Computed values

According to DFT (r2SCAN), CuAlTeS (space group Cc) has a maximum longitudinal piezoelectric coefficient e_33* of 0.16 C/m2, a highest longitudinal piezoelectric charge constant d of 2.1 pC/N, a largest shear component of the piezoelectric strain tensor of 2.9 pC/N, a magnitude of the hydrostatic piezoelectric coefficient d_h of 0.7 pC/N, a maximum longitudinal piezoelectric voltage coefficient g_33* of 24.8 mV m/N and a square of the maximum thickness-mode electromechanical coupling factor of 0.3 %.
According to DFT (r2SCAN), α′-digallium trisulfide (space group Cc) has a maximum longitudinal piezoelectric coefficient e_33* of 0.17 C/m2, a highest longitudinal piezoelectric charge constant d of 3.2 pC/N, a largest shear component of the piezoelectric strain tensor of 7.0 pC/N, a magnitude of the hydrostatic piezoelectric coefficient d_h of 3.7 pC/N, a maximum longitudinal piezoelectric voltage coefficient g_33* of 43.2 mV m/N and a square of the maximum thickness-mode electromechanical coupling factor of 0.5 %.
According to DFT (r2SCAN), BiCu₃S₃ (space group P2₁2₁2₁) has a maximum longitudinal piezoelectric coefficient e_33* of 0.21 C/m2, a highest longitudinal piezoelectric charge constant d of 6.2 pC/N, a largest shear component of the piezoelectric strain tensor of 17.6 pC/N, a magnitude of the hydrostatic piezoelectric coefficient d_h of 0.0 pC/N, a maximum longitudinal piezoelectric voltage coefficient g_33* of 49.1 mV m/N and a square of the maximum thickness-mode electromechanical coupling factor of 0.5 %.
According to DFT (r2SCAN), Li₈N₂Se (space group I4₁md) has a maximum longitudinal piezoelectric coefficient e_33* of 0.55 C/m2, a highest longitudinal piezoelectric charge constant d of 7.1 pC/N, a largest shear component of the piezoelectric strain tensor of 17.1 pC/N, a magnitude of the hydrostatic piezoelectric coefficient d_h of 2.5 pC/N, a maximum longitudinal piezoelectric voltage coefficient g_33* of 41.2 mV m/N and a square of the maximum thickness-mode electromechanical coupling factor of 1.8 %.
At the DFT (r2SCAN) level, MgZn₂S₃ (space group Imm2) shows a maximum longitudinal piezoelectric coefficient e_33* of 0.23 C/m2, a highest longitudinal piezoelectric charge constant d of 2.9 pC/N, a largest shear component of the piezoelectric strain tensor of 5.4 pC/N, a magnitude of the hydrostatic piezoelectric coefficient d_h of 0.1 pC/N, a maximum longitudinal piezoelectric voltage coefficient g_33* of 40.9 mV m/N and a square of the maximum thickness-mode electromechanical coupling factor of 0.6 %.
At the r2SCAN and HSE06 level, Gd₅Y₁₁O₂₄ (space group P1) shows a maximum longitudinal piezoelectric coefficient e_33* of 0.04 C/m2, a highest longitudinal piezoelectric charge constant d of 0.2 pC/N, a largest shear component of the piezoelectric strain tensor of 0.2 pC/N, a magnitude of the hydrostatic piezoelectric coefficient d_h of 0.2 pC/N, a maximum longitudinal piezoelectric voltage coefficient g_33* of 1.5 mV m/N and a square of the maximum thickness-mode electromechanical coupling factor of 0.0 %.
At the DFT (r2SCAN) level, barium metagermanate (space group P6̄2m) shows a maximum longitudinal piezoelectric coefficient e_33* of 0.08 C/m2, a highest longitudinal piezoelectric charge constant d of 2.0 pC/N, a largest shear component of the piezoelectric strain tensor of 3.9 pC/N, a magnitude of the hydrostatic piezoelectric coefficient d_h of 0.0 pC/N, a maximum longitudinal piezoelectric voltage coefficient g_33* of 27.0 mV m/N and a square of the maximum thickness-mode electromechanical coupling factor of 0.1 %.
According to DFT (r2SCAN), Hg₃S₂F₂ (space group I2₁3) has a maximum longitudinal piezoelectric coefficient e_33* of 0.62 C/m2, a magnitude of the hydrostatic piezoelectric coefficient d_h of 0.0 pC/N, a square of the maximum thickness-mode electromechanical coupling factor of 3.9 % and a highest transverse thin-film piezoelectric coefficient e_31,f of 1.03 C/m2.
According to r2SCAN+rVV10 and r2SCAN, AgCu₃In₄Te₈ (space group P1) has a maximum longitudinal piezoelectric coefficient e_33* of 0.04 C/m2, a highest longitudinal piezoelectric charge constant d of 0.8 pC/N, a largest shear component of the piezoelectric strain tensor of 2.0 pC/N, a magnitude of the hydrostatic piezoelectric coefficient d_h of 0.0 pC/N, a maximum longitudinal piezoelectric voltage coefficient g_33* of 6.6 mV m/N and a square of the maximum thickness-mode electromechanical coupling factor of 0.0 %.
At the r2SCAN and HSE06 level, apatite-type Ba₅Os₃O₁₅Cl shows a maximum longitudinal piezoelectric coefficient e_33* of 0.23 C/m2, a highest longitudinal piezoelectric charge constant d of 4.2 pC/N, a largest shear component of the piezoelectric strain tensor of 9.0 pC/N, a magnitude of the hydrostatic piezoelectric coefficient d_h of 0.9 pC/N, a maximum longitudinal piezoelectric voltage coefficient g_33* of 45.7 mV m/N and a square of the maximum thickness-mode electromechanical coupling factor of 0.7 %.
At the DFT (r2SCAN) level, melilite-type Sr₂ZnGe₂OS₆ shows a maximum longitudinal piezoelectric coefficient e_33* of 0.17 C/m2, a highest longitudinal piezoelectric charge constant d of 3.8 pC/N, a largest shear component of the piezoelectric strain tensor of 7.6 pC/N, a magnitude of the hydrostatic piezoelectric coefficient d_h of 0.0 pC/N, a maximum longitudinal piezoelectric voltage coefficient g_33* of 49.3 mV m/N and a square of the maximum thickness-mode electromechanical coupling factor of 0.5 %.
According to r2SCAN+rVV10 and r2SCAN, CuH10C10P2O2I (space group C2) has a maximum longitudinal piezoelectric coefficient e_33* of 0.11 C/m2, a highest longitudinal piezoelectric charge constant d of 5.2 pC/N, a magnitude of the hydrostatic piezoelectric coefficient d_h of 3.1 pC/N, a maximum longitudinal piezoelectric voltage coefficient g_33* of 139 mV m/N, a highest transverse thin-film piezoelectric coefficient e_31,f of 0.05 C/m2 and a largest energy harvesting figure of merit e_31,f²/ε of 0.07 GPa.
At the r2SCAN and HSE06 level, åkermanite-type Sr₂CuSi₂O₇ shows a maximum longitudinal piezoelectric coefficient e_33* of 0.08 C/m2, a highest longitudinal piezoelectric charge constant d of 1.6 pC/N, a largest shear component of the piezoelectric strain tensor of 6.0 pC/N, a magnitude of the hydrostatic piezoelectric coefficient d_h of 0.0 pC/N, a maximum longitudinal piezoelectric voltage coefficient g_33* of 20.0 mV m/N and a square of the maximum thickness-mode electromechanical coupling factor of 0.0 %.
At the r2SCAN+U and HSE06 level, CsVO(PO₄) (space group P2₁2₁2₁) shows a maximum longitudinal piezoelectric coefficient e_33* of 0.07 C/m2, a highest longitudinal piezoelectric charge constant d of 1.9 pC/N, a largest shear component of the piezoelectric strain tensor of 4.0 pC/N, a magnitude of the hydrostatic piezoelectric coefficient d_h of 0.0 pC/N, a maximum longitudinal piezoelectric voltage coefficient g_33* of 39.5 mV m/N and a square of the maximum thickness-mode electromechanical coupling factor of 0.2 %.
At the r2SCAN+rVV10 and r2SCAN level, Tl₂HgSnSe₄ (space group I4̄2m) shows a maximum longitudinal piezoelectric coefficient e_33* of 0.28 C/m2, a highest longitudinal piezoelectric charge constant d of 10.7 pC/N, a largest shear component of the piezoelectric strain tensor of 19.6 pC/N, a magnitude of the hydrostatic piezoelectric coefficient d_h of 0.0 pC/N, a maximum longitudinal piezoelectric voltage coefficient g_33* of 45.4 mV m/N and a square of the maximum thickness-mode electromechanical coupling factor of 0.7 %.
At the DFT (r2SCAN) level, HfZrGe2O8 (space group I-4m2) shows a maximum longitudinal piezoelectric coefficient e_33* of 0.03 C/m2, a highest longitudinal piezoelectric charge constant d of 0.2 pC/N, a largest shear component of the piezoelectric strain tensor of 0.4 pC/N, a magnitude of the hydrostatic piezoelectric coefficient d_h of 0.0 pC/N, a maximum longitudinal piezoelectric voltage coefficient g_33* of 1.2 mV m/N and a square of the maximum thickness-mode electromechanical coupling factor of 0.0 %.